DFT results

| formula | functional | remark | calculated smallest direct band-gap energy E<sub>g</sub>,dir [eV] | calculated band gap with SOC [eV] |
|---|---|---|---|---|
| scheelite samarium vanadate | HSE06 | 4f levels left out | 4.55 | 4.49 |